First-principles data

| Formula | Symmetry | Method | Volume [A^3/atom] |
|---|---|---|---|
| MgMn4ZnSe6 | Amm2 | DFT (PBEsol) | 23 |
| Mg2Ge2PSb2As | C2 | PBEsol+D3 | 27 |
| Ba2Sr2Zn3F14 | P3 | DFT (PBEsol) | 14 |
| Mg4ZrZn5 | P4/mmm | PET-OMat-S (machine-learned potential) | 18 |